[HSE06] Mg₄RuO₅ [C2/m]: calculated band gap = 2.71 eV